{"formula": "Al3 Ni2 Ru4 Ti3", "sg": "P-3m1", "case": "P-3m1 ordered phase, 33% dissimilar pairs", "xc": "PBEsol+SOC", "remark": "doubtful: it includes the strain energy of another functional's geometry", "energy relative to the P-3m1 ordering with 67% unlike pairs [meV atom⁻¹]": -2.477}